r2SCAN+rVV10 gives Bi2 S4 Sr1 (R-3m) (remark: doubtful: it includes the strain energy of another functional's geometry) a ΔE (vs. R3m phase) of -197.2 meV per atom. vdW-DF3-opt2 gives beta-HgS (remark: doubtful: it includes the strain energy of another functional's geometry) a ΔE (vs. R3m phase) of -3.47 meV per atom. LDA gives AgBiTe2 (R-3m) (started as R-3m) (remark: doubtful: it includes the strain energy of another functional's geometry) a ΔE (vs. R3m phase) of -202.1 meV per atom. LDA predicts that 4H-SiC (relaxed from P63mc polymorph 1) (remark: doubtful: it includes the strain energy of another functional's geometry) has a ΔE (vs. R3m phase) of -0.55 meV per atom.